DFT results

Within r2SCAN meta-GGA, Ba₆RhAg (R3̄, no. 148) is found to have an elastic tensor component C11 of 21.1 GPa, an elastic tensor component C12 of 7.7 GPa, an elastic tensor component C13 of 6.4 GPa, an elastic tensor component C33 of 25.6 GPa, an elastic tensor component C44 of 5.1 GPa and an elastic tensor component C14 of -1.3 GPa.
Cs₂MgU₂S₆ (C2/m, no. 12) was studied in r²SCAN+rVV10, where its net magnetization equals 0.14 T and its spin polarization P at the Fermi energy equals 100 %.